First-principles data

[GGA-PBEsol] NaLiV2O6 [C2/c], +1% biaxial strain in the (001) plane: computed min. direct gap = 3.152 eV